Cu3ZnAl2 (space group Imma, No. 74) by TM (remark: doubtful: it includes the strain energy of another functional's geometry) → energy per atom referenced to the Immm structure -0.28 meV/atom